Calculated properties

According to DFT-PBEsol, a 2D form of ordered W0.5Mo0.5Se0.5STe0.5 (uniaxial strain of +0.8% parallel to the shortest primitive vector) has a total energy per atom referenced to zero strain of 0.667 meV per atom and a σ_2D (uniaxial, tensile positive) of 0.948 N/m.
According to MACE-MPA-0 (machine-learned potential), Ga3In4As7 (R3m, No. 160) has a volume per atom of 27 Å^3/atom.
At the DFT-PBE level, CuCdGe2O6 (R3, No. 146) shows a calculated bandgap energy of 0.0 eV.
At the PBE+D3 level, In2GaAlAs4 (Cm) shows a volume per atom of 26 Å^3/atom.